| Crystal | Space group | Case | Functional | Minimum Si–Te interatomic distance in charge state -2 [Å] | Silicon displacement from the lattice site in the -2 charge state [Å] |
|---|---|---|---|---|---|
| 2H-MoTe2 | P63/mmc | Si on Mo's site | DD-RSH-CAM | 2.61 | 0.91 |